First-principles data

Compound & Symmetry & System & Theory & Outer atoms move out from slab middle (O) [Å] \\
\hline
Rb₂PbCr₂O₈ & R3̄m & (011̄2)-oriented surface, O termination above Rb & r2SCAN & 0.05 \\